Li7TaO6 (R3), interstitial O by HSE (remark: further charges may be stable) => transition level ε(+2/0) measured from the VBM 0.95 eV, transition level ε(+2/0) measured down from the CBM 5.15 eV, transition level ε(0/-2) measured from the VBM 3.29 eV, transition level ε(0/-2) measured down from the CBM 2.80 eV
(111)-oriented NaCl-type GdTe surface, terminated by a half layer of Gd, with Te beneath by r2SCAN+rVV10 => change in distance of the outermost Gd atoms from the slab midplane on relaxation -0.32 Å
chalcopyrite CdSiP2, H interstitial defect by DD-RSH-CAM => transition level ε(+1/-1) measured from the VBM 1.52 eV, transition level ε(+1/-1) measured down from the CBM 0.52 eV
SrZn2(AsO4)2 (P21/c), As vacancy, site 4e at 0.45 0.7 0.06, in the growth that favours it most by r2SCAN with HSE06 band edges => formation energy (E_F = E_g/2) 6.25 eV
(31-2)-oriented Co8Pt3 surface (#12), Co8Pt3-terminated, with Co8Pt3 beneath by r²SCAN => sphere-integrated magnetisation of the outermost cobalt atoms 2.10 Bohr magnetons, sphere-integrated magnetisation of the outermost platinum atoms 0.36 Bohr magnetons
Fe5Si (P-3m1), (10-10) surface, ending in 2 Fe over FeSi by r²SCAN => mean in-plane tensile surface stress 2.1 N/m
(010)-oriented C3H5LiO4 surface (#14), H-terminated, with O beneath, from the bulk band edges by HSE => ionization potential 7.45 eV
(110)-oriented topaz-type Al2GeO4F2 surface, terminated by a half layer of O, with Al, O, O, GeF2, AlO, AlO, GeF2, O, O, Al and 2 O beneath by r²SCAN => change in distance of the outermost O atoms from the slab midplane on relaxation -0.13 Å